Relaxed structures from a DFT study of interstitial H near the interface of HfO2 on GaN(0001)

They can include metastable forms and reference structures, such as a clean host or a free molecule. Learned potentials proposed many of the starting structures, and made any amorphous part.

A periodic cell (Ga150H9Hf72N150O146, charge -1), relaxed in HSE06:
527
Lattice="11.037 11.47 0 -11.92 11.47 0 0.3635 -0.1144 23.3649" pbc="T T T"
N -2.525 2.598 0.092
N 2.569 3.972 0.114
N -6.587 6.383 0.125
N 4.89 6.384 0.123
N 1.832 7.023 0.141
N -1.233 7.871 0.107
N -10.485 10.25 0.122
N 0.993 10.252 0.116
N -5.199 11.891 0.09
N 6.278 11.89 0.086
N -2.97 14.07 0.092
N -6.141 14.845 0.086
N 5.337 14.846 0.086
N 2.128 15.445 0.122
N -1.67 19.34 0.101
N 0.571 1.584 0.198
N -0.5 4.717 0.159
N -4.483 8.633 0.217
N 6.997 8.634 0.207
N -7.313 9.345 0.222
N 4.164 9.343 0.219
N 0.13 13.061 0.196
N -0.943 16.192 0.161
N 1.398 18.493 0.152
N -3.472 5.634 0.279
N -2.149 10.925 0.334
N 9.33 10.923 0.335
N -3.911 17.106 0.277
N -8.252 12.446 0.369
N 3.225 12.448 0.369
Ga 4.372 4.567 0.72
Ga 0.552 8.427 0.704
Ga -2.665 9.078 0.728
Ga 3.932 16.039 0.724
Ga 0.114 19.896 0.706
Ga -3.103 20.544 0.726
Ga -0.743 2.906 0.829
Ga 1.262 5.257 0.8
Ga -1.645 6.103 0.828
Ga -5.641 10.075 0.848
Ga 5.839 10.075 0.844
Ga -8.682 10.594 0.771
Ga 2.795 10.595 0.767
Ga -3.436 12.314 0.793
Ga 8.043 12.312 0.789
Ga -1.187 14.38 0.828
Ga -4.373 15.257 0.784
Ga 7.106 15.255 0.783
Ga 0.821 16.73 0.806
Ga -2.085 17.578 0.831
Ga 3.551 7.604 0.892
Ga -6.529 13.094 0.875
Ga 4.95 13.095 0.873
Ga -9.673 13.668 0.901
Ga 1.805 13.67 0.904
Ga -5.29 18.33 0.946
Ga 3.117 19.078 0.894
Ga -4.849 6.858 0.95
Ga -11.814 11.382 0.995
Ga -0.336 11.386 0.989
N 4.444 4.574 2.719
N 0.513 8.392 2.706
N -2.597 9.136 2.728
N 4.003 16.045 2.724
N 0.072 19.861 2.711
N -3.038 20.603 2.727
N -0.8 3 2.795
N -3.903 3.814 2.756
N 1.358 5.316 2.761
N -1.701 6.1 2.781
N 3.578 7.619 2.817
N -5.652 9.977 2.803
N 5.827 9.975 2.797
N -8.748 10.667 2.765
N 2.73 10.667 2.759
N -3.451 12.233 2.759
N 8.027 12.231 2.754
N -6.541 13.011 2.808
N 4.939 13.01 2.805
N -9.65 13.726 2.834
N 1.828 13.727 2.838
N -1.243 14.472 2.797
N -4.345 15.285 2.758
N 0.916 16.787 2.769
N -2.143 17.571 2.785
N -5.255 18.325 2.849
N 3.137 19.091 2.823
N -4.813 6.855 2.853
N -0.375 11.414 2.886
N -0.815 22.882 2.891
Ga -2.576 2.534 3.41
Ga 2.697 4.058 3.404
Ga -0.393 4.8 3.411
Ga -3.457 5.587 3.43
Ga 4.888 6.332 3.428
Ga 1.796 7.103 3.398
Ga -1.254 7.894 3.381
Ga -4.347 8.665 3.415
Ga 7.131 8.664 3.412
Ga -7.421 9.418 3.408
Ga 4.057 9.418 3.401
Ga -10.495 10.137 3.429
Ga 0.982 10.138 3.424
Ga -2.169 10.912 3.415
Ga 9.309 10.91 3.414
Ga -5.208 11.743 3.433
Ga 6.271 11.742 3.428
Ga -8.31 12.449 3.413
Ga 3.169 12.448 3.409
Ga -3.019 14.006 3.415
Ga -6.125 14.806 3.398
Ga 5.357 14.805 3.396
Ga 2.257 15.529 3.407
Ga -0.835 16.271 3.416
Ga -3.9 17.058 3.432
Ga 4.448 17.804 3.432
Ga 1.357 18.574 3.402
Ga -1.695 19.364 3.385
Ga 0.508 1.746 3.466
Ga 0.063 13.217 3.466
N -1.261 7.886 5.348
N 0.504 1.759 5.404
N 2.708 4.064 5.359
N -0.386 4.816 5.371
N -3.464 5.592 5.378
N 4.913 6.349 5.372
N 1.816 7.112 5.357
N -4.345 8.648 5.371
N 7.134 8.647 5.368
N -7.429 9.405 5.366
N 4.05 9.406 5.356
N 0.957 10.159 5.376
N -2.152 10.926 5.369
N 9.327 10.925 5.367
N -5.216 11.711 5.375
N 6.263 11.709 5.37
N -8.316 12.461 5.364
N 3.164 12.459 5.359
N 0.058 13.231 5.405
N -3.02 13.998 5.379
N 8.458 13.996 5.372
N -6.116 14.782 5.354
N 5.367 14.781 5.351
N 2.267 15.535 5.366
N -0.827 16.287 5.379
N -3.906 17.062 5.383
N 4.472 17.824 5.378
N 1.374 18.581 5.366
N -1.701 19.355 5.356
N 0.516 21.626 5.383
Ga 2.279 2.274 5.991
Ga -0.817 3.039 6.027
Ga 4.471 4.572 6
Ga 1.378 5.33 6.005
Ga -1.696 6.106 6.009
Ga -4.795 6.869 6.011
Ga 6.678 6.869 6.008
Ga 3.586 7.628 5.991
Ga 0.495 8.381 6.013
Ga -2.583 9.148 6.023
Ga 8.893 9.149 6.022
Ga -5.667 9.921 6.003
Ga 5.81 9.92 5.998
Ga -8.754 10.676 6
Ga 2.725 10.673 5.995
Ga -0.381 11.434 5.998
Ga 11.097 11.435 5.997
Ga -3.455 12.208 6.017
Ga 8.024 12.208 6.013
Ga -6.547 12.984 5.975
Ga 4.934 12.982 5.969
Ga 1.838 13.738 5.983
Ga -1.259 14.511 6.035
Ga -4.348 15.275 6.001
Ga 7.137 15.277 5.998
Ga 4.037 16.043 5.993
Ga 0.937 16.801 6.01
Ga -2.139 17.575 6.012
Ga 3.143 19.098 6
Ga 0.055 19.85 6.019
N 2.281 2.28 7.936
N 4.478 4.572 7.942
N 3.591 7.63 7.943
N 5.806 9.914 7.945
N -8.76 10.681 7.946
N 2.719 10.678 7.939
N -0.38 11.454 7.948
N 11.097 11.451 7.948
N -6.536 12.969 7.915
N 4.945 12.968 7.908
N 1.84 13.741 7.926
N 7.148 15.273 7.949
N 4.05 16.044 7.934
N -0.809 3.038 7.99
N 1.377 5.336 7.959
N -1.7 6.105 7.964
N -4.797 6.874 7.97
N 6.677 6.874 7.967
N 0.487 8.384 7.963
N -2.582 9.156 7.979
N 8.894 9.155 7.979
N -5.673 9.914 7.951
N -3.452 12.195 7.969
N 8.027 12.193 7.964
N -1.25 14.518 8.007
N -4.341 15.27 7.954
N 0.94 16.804 7.977
N -2.143 17.572 7.975
N 3.14 19.098 7.962
N 0.047 19.852 7.977
Ga -8.303 12.478 8.542
Ga 3.18 12.47 8.535
Ga 5.371 14.747 8.533
Ga -6.125 14.751 8.546
Ga 2.29 15.519 8.545
Ga 0.532 1.751 8.591
Ga 2.711 4.066 8.58
Ga -0.385 4.841 8.628
Ga -3.463 5.599 8.598
Ga 4.904 6.355 8.596
Ga 1.829 7.122 8.589
Ga -1.275 7.878 8.649
Ga -4.348 8.663 8.632
Ga 7.126 8.662 8.63
Ga -7.433 9.412 8.594
Ga 4.046 9.41 8.589
Ga 0.943 10.177 8.567
Ga -2.121 10.928 8.637
Ga 9.356 10.928 8.636
Ga -5.229 11.69 8.585
Ga 6.251 11.688 8.581
Ga 0.093 13.219 8.593
Ga -3.03 13.977 8.583
Ga 8.453 13.975 8.58
Ga -0.824 16.317 8.639
Ga -3.919 17.067 8.584
Ga 4.471 17.828 8.594
Ga 1.381 18.591 8.607
Ga -1.723 19.351 8.644
Ga 0.501 21.653 8.564
N 2.719 4.076 10.515
N -3.477 5.594 10.545
N 1.836 7.141 10.53
N -7.448 9.42 10.547
N 4.039 9.426 10.542
N 0.937 10.191 10.494
N -5.222 11.677 10.529
N 6.261 11.675 10.524
N -8.282 12.487 10.465
N 3.204 12.481 10.457
N 8.447 13.946 10.55
N -6.125 14.735 10.473
N 5.38 14.729 10.457
N 2.326 15.51 10.48
N -3.94 17.059 10.533
N 0.495 21.665 10.498
N 0.565 1.754 10.562
N -0.399 4.822 10.599
N 4.886 6.355 10.559
N -1.288 7.884 10.601
N -4.36 8.68 10.583
N 7.118 8.678 10.582
N -2.096 10.941 10.599
N 9.381 10.934 10.6
N 0.126 13.236 10.564
N -3.03 13.959 10.552
N -0.814 16.328 10.65
N 4.446 17.83 10.558
N 1.361 18.588 10.589
N -1.729 19.349 10.602
Ga -4.383 15.257 11.048
Ga 7.118 15.263 11.05
Ga 2.361 2.29 11.123
Ga -0.806 3.018 11.056
Ga 4.49 4.54 11.149
Ga -4.793 6.892 11.143
Ga 6.664 6.895 11.14
Ga 0.485 8.415 11.14
Ga -8.772 10.725 11.08
Ga 2.703 10.716 11.079
Ga 1.931 13.738 11.121
Ga -1.245 14.497 11.07
Ga 4.092 16.002 11.113
Ga 1.03 16.751 11.133
Ga 0.03 19.918 11.119
Ga 1.388 5.362 11.226
Ga 3.571 7.661 11.175
Ga -0.33 11.442 11.249
Ga -3.476 12.141 11.157
Ga 8.001 12.138 11.16
Ga -6.529 12.965 11.166
Ga 4.958 12.966 11.155
Ga 3.131 19.128 11.187
Ga -1.718 6.122 11.35
Ga -2.59 9.159 11.329
Ga 8.88 9.159 11.334
Ga -5.704 9.94 11.26
Ga 5.774 9.945 11.258
Ga 11.141 11.45 11.254
Ga -2.219 17.59 11.297
H 0.243 6.441 12.385
O -0.873 2.791 12.916
H 8.857 9.249 12.889
H -2.625 9.253 12.886
O -8.965 11 12.868
O 2.513 11.057 12.86
O -1.315 14.272 12.921
O 7.072 15.134 12.918
O -4.389 15.159 12.915
O 4.367 15.707 12.939
O 1.622 16.747 12.944
O 2.511 2.337 13.018
O 2.216 5.226 12.98
O -5.086 6.899 12.981
O 6.401 6.903 12.984
O 0.705 8.732 12.981
O -6.543 12.728 12.968
O 4.933 12.759 12.957
O 2.061 13.877 13.014
O -7.079 15.705 12.972
O 0.19 20.095 12.992
O 0.339 0.086 13.124
O -2.305 6.206 13.101
O 3.389 7.858 13.057
O -5.827 9.921 13.119
O 5.652 9.937 13.117
O -0.098 11.575 13.12
O -3.606 12.088 13.079
O 7.872 12.078 13.084
O -2.665 17.714 13.071
O 2.954 19.336 13.074
Hf 1.452 6.993 13.805
Hf -3.099 13.943 13.893
Hf 8.382 13.935 13.892
Hf 1.103 18.523 13.892
Hf 0.715 1.945 13.982
Hf 0.265 13.406 13.98
Hf -5.02 5.103 14.08
Hf -5.458 16.584 14.076
Hf -6.338 8.034 14.182
Hf 5.111 8.049 14.166
Hf -8.009 12.294 14.161
Hf 3.486 12.303 14.16
Hf -10.255 10.206 14.334
Hf 1.245 10.198 14.327
Hf 2.915 15.824 14.331
Hf 3.402 4.392 14.397
O 4.726 6.064 14.641
Hf -4.609 11.092 14.594
Hf 6.88 11.084 14.607
O 4.27 17.501 14.616
O -0.068 5.953 14.749
O -0.473 17.463 14.684
Hf -2.061 6.173 15.026
O -4.678 9.022 14.986
O 6.798 9.014 14.981
O -2.948 15.579 15.044
Hf -2.48 17.668 15.008
O -2.52 4.089 15.055
O 1.507 3.409 15.219
O -8.404 10.464 15.178
O 3.1 10.458 15.159
O -10.053 12.272 15.154
O 1.463 12.31 15.159
O 1.047 14.895 15.195
O -1.02 1.837 15.361
O 2.389 5.939 15.43
O -1.463 13.321 15.361
O 3.548 14.013 15.446
O 1.981 17.39 15.424
O 1.383 8.277 15.456
O -6.347 11.841 15.546
O 5.133 11.86 15.543
O -4.189 13.188 15.486
O 7.306 13.175 15.501
O -7.925 13.973 15.479
O 1.008 19.759 15.475
O -4.061 6.303 15.573
O -4.471 17.776 15.572
O -0.165 10.204 15.77
O -5.916 15.572 15.761
O 5.593 15.563 15.771
O -0.599 21.63 15.799
O -2.956 10.75 15.871
O 8.537 10.729 15.866
O -7.195 8.381 16.113
O 4.277 8.393 16.107
O -1.802 7.95 16.219
O -2.23 19.418 16.227
Hf 0.261 16.425 16.325
Hf 0.699 4.949 16.353
Hf -3.65 8.879 16.662
Hf 7.829 8.863 16.653
Hf -1.219 11.662 16.676
Hf 10.277 11.653 16.67
Hf -5.918 13.694 16.679
Hf 5.577 13.699 16.685
O -1.937 16.745 16.849
Hf -2.114 3.131 16.896
O -1.545 5.24 16.89
Hf -7.291 10.387 16.863
Hf 4.196 10.399 16.855
Hf -2.55 14.626 16.89
Hf 2.974 7.144 16.978
Hf -9.397 13.687 17.044
Hf 2.088 13.68 17.016
Hf 2.544 18.593 17.008
Hf -0.001 8.6 17.1
O 6.231 10.161 17.148
O -5.258 10.149 17.167
Hf -0.44 20.059 17.171
O 4.651 5.873 17.312
O 4.213 17.331 17.324
O 2.442 4.352 17.364
Hf -4.797 5.459 17.421
O 1.991 15.811 17.354
Hf -5.245 16.937 17.403
O 0.668 6.599 17.54
O 0.396 12.703 17.542
O 0.3 18.07 17.497
O 0.846 1.201 17.552
O -0.103 3.593 17.609
O -4.385 14.933 17.555
O 7.092 14.908 17.581
O -0.551 15.107 17.631
O -8.37 11.991 17.716
O 3.098 11.986 17.708
O 2.049 8.897 17.845
O -4.543 7.499 17.898
O 6.906 7.502 17.895
O 1.626 20.365 17.866
O -2.119 12.931 18.033
O 9.363 12.901 18.036
O -7.492 14.305 18.112
O 3.983 14.291 18.096
O -0.847 10.196 18.169
O -1.291 21.668 18.187
O -5.805 12.394 18.34
O 5.66 12.378 18.34
O -3.279 9.589 18.675
O 8.193 9.57 18.672
Hf 3.832 4.75 18.798
O 4.411 9.837 18.847
Hf 3.38 16.192 18.803
O -3.504 17.272 18.818
Hf -1.124 5.621 18.872
O -3.096 5.768 18.86
O -7.067 9.859 18.866
Hf -1.539 17.089 18.858
O 3.06 6.727 19.061
O 2.622 18.179 19.08
O -1.455 19.114 19.12
Hf 0.05 2.255 19.193
O -1.168 7.637 19.168
Hf -5.101 10.57 19.177
Hf 6.372 10.561 19.167
Hf -0.388 13.743 19.194
O -6.048 16.327 19.242
O 5.415 16.307 19.247
O 2.128 2.727 19.325
O 1.69 14.228 19.341
Hf -7.571 12.635 19.604
Hf 3.897 12.625 19.606
O -1.398 3.716 19.653
Hf -3.541 7.597 19.707
Hf -8.624 8.916 19.724
Hf 2.84 8.912 19.702
O -1.845 15.197 19.657
Hf -4.024 19.059 19.712
Hf -1.825 10.477 19.945
Hf 9.645 10.474 19.946
O -0.078 0.558 20.311
O -0.508 12.033 20.297
O -5.036 8.913 20.433
O 6.428 8.911 20.439
O -9.159 10.682 20.382
O 2.332 10.691 20.366
O -3.551 11.646 20.435
O 7.915 11.632 20.43
O -6.196 11.544 20.741
O 5.273 11.532 20.735
O -6.359 13.983 20.692
O 5.112 13.973 20.693
O 1.367 5.103 20.764
O 1.328 7.875 20.835
O 0.915 16.588 20.798
O 0.917 19.359 20.865
O 3.91 4.711 20.953
O -2.454 8.772 21.033
O 3.463 16.169 20.96
O -2.881 20.201 20.984
O -1.405 5.884 21.102
O -7.471 7.918 21.135
O 3.987 7.923 21.131
Hf -5.76 15.883 21.149
Hf 5.725 15.879 21.148
O -1.856 17.37 21.073
O -4.583 6.46 21.185
O -0.313 9.865 21.238
O -5.037 17.932 21.183
O 0.205 2.837 21.298
Hf -0.663 7.834 21.308
O -8.96 12.94 21.324
O 2.512 12.941 21.326
O -0.248 14.312 21.299
O -3.983 14.889 21.285
O 7.494 14.873 21.282
Hf -1.076 19.298 21.294
O -0.773 21.335 21.258
Hf 2.147 3.334 21.429
Hf 2.624 6.439 21.43
Hf 1.697 14.808 21.441
Hf 2.204 17.904 21.444
Hf -4.816 12.814 21.502
Hf 6.652 12.805 21.495
Hf -10.484 11.409 21.62
Hf 1.002 11.409 21.61
Hf -1.474 3.914 21.684
Hf -1.92 15.399 21.683
Hf -5.686 8.019 22.059
Hf 5.768 8.022 22.067
H -3.209 5.753 22.654
H -1.685 10.807 22.689
H 9.804 10.804 22.692
H -7.944 12.435 22.717
H 3.532 12.44 22.717
H -3.649 17.227 22.652
